{"formula": "NaMnCl3", "sg": "Pnma", "xc": "r²SCAN", "total magnetic moment per atom [μB per atom]": 0.00}
{"formula": "KMn₂P₂", "sg": "P3̄m1", "xc": "r²SCAN", "total magnetic moment per atom [μB per atom]": 0.00}